PBEsol on r2SCAN geometries predicts that the recoil ejection of AlF from the surface of rearranged form of amorphous Al2O3 with F, then modified (O replaced by 2 F: 5.4 per nm²) (kick along the outward surface normal applied to AlF as a unit, bridging ligands included, 1 Al-O, 3 Al-F and 1 F-Al surface bonds, Al 2.14 Å beneath the topmost atom, 1.11 nm² supercell, T = 0 K) (remark: not checked against measurements; a learned potential made the glass) has a frozen-geometry removal energy E_rem of neutral AlF of 13.10 eV.

PBE0-D3(BJ)/SMD//B3LYP-D4 gives Si–Si bond cleavage in the SiGe cluster model SiF3-Si(SiH3)(GeH3)2 by HF2⁻ in aqueous solution (associative pathway, 3 additional explicit waters, etchant concentration 1 mol/L) (remark: this method missed its lab check) a ΔG of the reactant complex vs. separated reactants (25 °C) of 28.9 kJ mol⁻¹, a G(TS1) − G(separated reactants) for Si–F formation at 25 °C of 30.4 kJ mol⁻¹, a ΔG(INT1, adduct) at 25 °C relative to separated reactants of -8.1 kJ mol⁻¹, a Gibbs free energy ΔG at 25 °C of the second transition state, in which the Si–F bond forms and hydrogen is transferred, referenced to infinitely separated reactants of 17.7 kJ mol⁻¹, a Gibbs energy ΔG of the 2nd intermediate (addition complex) relative to the infinitely separated reactants at 25 °C of 0.9 kJ mol⁻¹ and an INT3 free energy at 25 °C referenced to infinitely separated reactants (after bond scission, with a new group on the reaction center) of 2.5 kJ mol⁻¹.